Calculated properties

| formula | symmetry | method | elastic stiffness C44 [GPa] | elastic stiffness C55 [GPa] | elastic stiffness C66 [GPa] |
|---|---|---|---|---|---|
| CaMg2Sn3 | Cmmm | r2SCAN | 16.9 | 17.4 | 26.6 |